Computed values

[LDA] TaHf2VO8 [P2/m] (remark: doubtful): density of states within about 0.4 eV of the Fermi level = 0.350 states/eV per atom, spin polarisation near the Fermi level = 78.43 %
[PW91] ordered Si0.5Ge0.5 [Pmma], -2.4% biaxial strain in the (100) plane: lowest optical phonon at the zone centre (negative if imaginary) = 91.94 cm⁻¹
[r2SCAN] Mo2CrN3 [P-3m1]: volume = 9.4 Å³ per atom
[PET-MAD-S 1.6 (machine-learned potential)] PbZrO3 [Amm2], -3% biaxial strain in the (100) plane: lowest optical phonon at the zone centre (negative if imaginary) = -114.0 cm⁻¹